Compound & Symmetry & Case & Theory & Remark & Substitutional energy [eV] \\
\hline
nevskite (bismuth monoselenide) & - & Te incorporated on the Se sublattice (site 1 of 3), on 1 of 18 sublattice sites & LDA & doubtful: it includes the strain energy of another functional's geometry & 0.34 \\
Co2Si & Pnma & Fe substituting for Co (site 1 of 2), 1 in 16 & GGA-PBEsol & - & 0.30 \\
wurtzite SiGe & - & As incorporated on the Ge sublattice, on 1 of 18 sublattice sites & PET-OMAD-S (machine-learned potential) & - & 0.30 \\
Sn3ZnO4 & No. 25 & Cl incorporated on the O sublattice (next to 2 Zn), on 1 of 16 sublattice sites & SevenNet-l3i5+D3(BJ) (machine-learned potential) & - & 1.22 \\